DFT results

rev-vdW-DF2 with HSE06 band edges run on 4H-SiC (space group P63mc), Cd on C's site, on the 2b site with 4 Si neighbours at a mean 1.88 Å, with the pure elements as reservoirs (remark: not converged with the cell's size; not checked against measurements) finished: defect formation energy E^f for a mid-gap Fermi level = 9.25 eV, most stable charge state with the Fermi level at midgap = 1 e
rev-vdW-DF2 with HSE06 band edges run on ordered PbZr0.5Ti0.5O3 (space group R3m), molybdenum dopant on a lead site (Mo_Pb), on the 3a site with 9 O neighbours at a mean 2.77 Å, with the pure elements as reservoirs (remark: a lower state may be missing; not checked against measurements) finished: defect formation energy E^f for a mid-gap Fermi level = 0.76 eV, most stable charge state with the Fermi level at midgap = 3 e
r²SCAN with HSE06 band edges run on monoclinic Ga2O3, platinum interstitial (Pt_i), with the pure elements as reservoirs (remark: a lower state may be missing; not checked against measurements) finished: defect formation energy E^f for a mid-gap Fermi level = 4.23 eV, most stable charge state with the Fermi level at midgap = 2 e
hybrid DFT (HSE06) run on 3R-MoS2, tellurium dopant on a sulfur site (Te_S), on the 3a site with 3 Mo neighbours at a mean 2.40 Å, with the pure elements as reservoirs (remark: not checked against measurements) finished: defect formation energy E^f for a mid-gap Fermi level = 1.13 eV, most stable charge state with the Fermi level at midgap = 0.00 e, defect formation energy at the valence band maximum (q = 0) = 1.13 eV
r²SCAN with HSE06 band edges run on Al2MgO4 spinel (space group Fd-3m), chromium interstitial (Cr_i), with the pure elements as reservoirs (remark: a lower state may be missing; an unsure finite-size correction; not checked against measurements) finished: defect formation energy E^f for a mid-gap Fermi level = 3.82 eV, most stable charge state with the Fermi level at midgap = 3 e
rev-vdW-DF2 with HSE06 band edges run on zinc-blende BP (space group F-43m), As on B's site, with the pure elements as reservoirs (remark: not converged with the cell's size; not checked against measurements) finished: defect formation energy E^f for a mid-gap Fermi level = 4.37 eV, most stable charge state with the Fermi level at midgap = 1 e
r²SCAN with HSE06 band edges run on α-Al2O3 (space group R-3c), boron interstitial (B_i), with the pure elements as reservoirs (remark: a lower state may be missing; an unsure finite-size correction; not checked against measurements) finished: defect formation energy E^f for a mid-gap Fermi level = 3.52 eV, most stable charge state with the Fermi level at midgap = 3 e
hybrid DFT (HSE06) run on trigonal Te (space group P3_121), chlorine substitutional (Cl_Te), with the pure elements as reservoirs (remark: an unsure finite-size correction; not checked against measurements) finished: defect formation energy E^f for a mid-gap Fermi level = 0.06 eV, most stable charge state with the Fermi level at midgap = 1 e, defect formation energy at the valence band maximum (q = +1) = -0.31 eV, defect formation energy at the valence band maximum (q = 0) = 0.07 eV, defect formation energy at the valence band maximum (q = -1) = 0.53 eV
hybrid DFT (HSE06) run on β-Si3N4 (space group P63/m), Fe on Si's site, with the pure elements as reservoirs (remark: a hybrid suits this metal reservoir poorly; not checked against measurements) finished: defect formation energy E^f for a mid-gap Fermi level = 2.75 eV, most stable charge state with the Fermi level at midgap = -1 e, defect formation energy at the valence band maximum (q = 0) = 5.02 eV, defect formation energy at the valence band maximum (q = -1) = 5.63 eV, defect formation energy at the valence band maximum (q = -2) = 9.34 eV
rev-vdW-DF2 with HSE06 band edges run on zinc-blende GeSi (space group F-43m), interstitial Ta, with the pure elements as reservoirs (remark: a lower state may be missing; not checked against measurements) finished: defect formation energy E^f for a mid-gap Fermi level = 3.42 eV, most stable charge state with the Fermi level at midgap = 0.00 e
hybrid DFT (HSE06) run on wurtzite CdS (space group P6_3mc), magnesium interstitial (Mg_i), with the pure elements as reservoirs (remark: a lower state may be missing; not checked against measurements) finished: defect formation energy E^f for a mid-gap Fermi level = -0.88 eV, most stable charge state with the Fermi level at midgap = 2 e, defect formation energy at the valence band maximum (q = +2) = -3.10 eV
r²SCAN with HSE06 band edges run on Cu2O (space group Pn-3m), barium dopant on a copper site (Ba_Cu), with the pure elements as reservoirs (remark: not converged with the cell's size; not checked against measurements) finished: defect formation energy E^f for a mid-gap Fermi level = -2.62 eV, most stable charge state with the Fermi level at midgap = 1 e